DFT results

With HSE06, we obtain for antisite S on the Zn sublattice in 4H-zinc(II) sulfide (No. 186) (2b position, fractional coordinates 1/3, 2/3, 0.25) a zero phonon line (hole capture at charge -1) of 2.02 eV, a relaxation energy (hole capture at charge -1) of 1.05 eV, a mean phonon energy (hole capture at charge -1) of 22 meV, a lower bound on the Huang Rhys factor (hole capture at charge -1) of 47.9, a classical barrier to nonradiative capture (hole capture at charge -1) of 0.23 eV and an emission peak if radiative (hole capture at charge -1) of 0.98 eV.
Calculations on a Fe atom occupying a Zn lattice site in O2 S1 Se1 Sr2 Zn2 (No. 156) (1c position, (x, y, z) = (2/3, 1/3, 0.26)) with r2SCAN with HSE06 band edges yield a unpaired electrons (charge +1) of 5, a unpaired electrons (charge 0) of 4 and a unpaired electrons (charge -1) of 3.
Calculations on a F atom occupying a S lattice site in sulvanite-type copper tantalum sulfide (at the allowed chemical potentials that minimize its formation energy) with r2SCAN with HSE06 band edges yield a formation energy with Fermi level in mid gap of 1.98 eV.
Calculations on C40 tantalum digermanide with r2SCAN yield a states at Fermi level with spin-orbit coupling of 0.36 per eV per atom.
Calculations on B2 Cr1 Mg2 Rh5(001) (No. 127) (terminated by half a plane of Mg2CrB2, with 5 Rh beneath) with r2SCAN yield a tensile surface stress averaged over directions of 1.5 N/m.
Calculations on a C atom occupying an O lattice site adjacent to a C atom occupying an O lattice site in alpha-aluminium oxide with PBE0 (remark: C_O–C_O(-4) may not be converged; a level of C_O–C_O may be missing) yield a binding energy (positive if they attract) (C_O(-2) + C_O(-2) → C_O–C_O(-4)) of -0.28 eV.
With r2SCAN, we obtain for Ag1 N1 Sc3(110) (No. 140) (Sc-terminated, with Sc2N2 beneath and, on the other side, Sc2Ag2-terminated, with Sc beneath) a mean surface energy of 1.44 J/m² and a mean tensile surface stress averaged over directions of 1.0 N/m.
Calculations on the (100) surface of BaAg2SnSe2S2 (C2) (ending in Ag over SeS, from the bulk band edges) with r2SCAN+rVV10 yield an electron affinity of 4.1 eV.
With r2SCAN, we obtain for a neutral Zn vacancy in chalcopyrite zinc tin nitride (No. 122) (at the Zn-rich extreme) a formation energy of 5.3 eV.
Calculations on a Mg vacancy in Ge1 Mg2 N4 Sn1 (No. 31) with HSE06 yield a transition level above valence band (+4/+3) of 0.08 eV and a transition level below conduction band (+4/+3) of 2.66 eV.
With HSE06, we obtain for a random solid solution of Ga0.933Mo0.067As (No. 216) a computed band gap of 0.4 eV.
Calculations on a Cs vacancy in cesium tetrathioarsenate (No. 62) (crystallographic site 4c, frac. coords. [0.16, 0.25, 0.09]) with r2SCAN+rVV10 with HSE06 band edges (remark: further charges may be stable) yield a zero phonon line (electron capture at charge 0) of 2.38 eV, a relaxation energy (electron capture at charge 0) of 0.98 eV, a mean phonon energy (electron capture at charge 0) of 28 meV, a lower bound on the Huang Rhys factor (electron capture at charge 0) of 34.4, a classical barrier to nonradiative capture (electron capture at charge 0) of 0.51 eV and an emission peak if radiative (electron capture at charge 0) of 1.40 eV.
With RPA+ on HSE06's orbitals, we obtain for Mg hopping between interstitial positions in 4H-carborundum (2+ charge state) (remark: this method missed its lab check) a migration barrier (within the (0 0 1) plane) of 2.71 eV.
Calculations on O vacancy in titanite-type CaGe2O5 (C2/c) (site 4e at 0 0.07 0.25) with r2SCAN with HSE06 band edges (remark: further charges may be stable) yield an emission width at 300 K (hole capture at charge 0) of 0.73 eV.
Calculations on interstitial Cd in Cd3ZnTe4 (I-42m) with r2SCAN+rVV10 with HSE06 band edges (remark: further charges may be stable) yield a zero phonon line (hole capture at charge +1) of 1.19 eV, a relaxation energy (hole capture at charge +1) of 0.33 eV, a mean phonon energy (hole capture at charge +1) of 16 meV, a lower bound on the Huang Rhys factor (hole capture at charge +1) of 21.4, a classical barrier to nonradiative capture (hole capture at charge +1) of 0.55 eV and an emission peak if radiative (hole capture at charge +1) of 0.86 eV.
With HSE06, we obtain for a random alloy of La0.375Bi0.625VO4 (I41/amd) a computed band gap of 4.3 eV.
Calculations on Cu on Mg's site in Sr2MgH6 (P-3m1) with r2SCAN with HSE06 band edges (remark: further charges may be stable) yield a transition level above valence band (+3/+2) of 0.74 eV, a transition level below conduction band (+3/+2) of 2.98 eV, a transition level above valence band (+2/+1) of 0.81 eV, a transition level below conduction band (+2/+1) of 2.91 eV, a transition level above valence band (+1/-1) of 2.00 eV and a transition level below conduction band (+1/-1) of 1.72 eV.
Calculations on Cu2 La3 Sn2(011) (No. 71) (terminated by half a plane of La, with Cu beneath) with r2SCAN yield a work function of 2.8 eV.
With r2SCAN with HSE06 band edges, we obtain for Zn vacancy in Zn2SnO4 (Cmmm) (in the growth that favours it most) (remark: further charges may be stable) a formation energy with Fermi level at valence band top (charge +2) of 2.43 eV, a formation energy with Fermi level at valence band top (charge +1) of 3.09 eV, a formation energy with Fermi level at valence band top (charge 0) of 3.34 eV, a formation energy with Fermi level at valence band top (charge -1) of 3.66 eV and a formation energy with Fermi level at valence band top (charge -2) of 5.04 eV.
Calculations on interstitial Sc in Y3ScO6 (R-3) with HSE06 (remark: further charges may be stable) yield a zero phonon line (hole capture at charge +2) of 4.28 eV, a relaxation energy (hole capture at charge +2) of 1.33 eV, a mean phonon energy (hole capture at charge +2) of 52 meV, a lower bound on the Huang Rhys factor (hole capture at charge +2) of 25.7, a classical barrier to nonradiative capture (hole capture at charge +2) of 1.64 eV and an emission peak if radiative (hole capture at charge +2) of 2.95 eV.
Calculations on Mg on Al's site in Y4Al2O9 (P21/c) (site 4e at 0.09 0.68 0.38) with HSE06 yield a transition level above valence band (+1/-1) of 1.13 eV and a transition level below conduction band (+1/-1) of 5.00 eV.
Calculations on antisite Ca on the Sc sublattice in calcium scandium oxide (No. 63) with r2SCAN with HSE06 band edges (remark: further charges may be stable) yield a unpaired electrons (charge 0) of 1 and a unpaired electrons (charge -1) of 0.00.
With r2SCAN, we obtain for orthorhombic lanthanum orthotantalate(100) (LaTaO4-terminated, with LaTaO4 beneath, from the bulk band edges) an ionization potential of 6.1 eV.
Calculations on Co1 Nb1 Pt1 Ru1(100) (No. 47) (NbPt-terminated, with CoRu beneath) with r2SCAN yield a work function of 4.8 eV.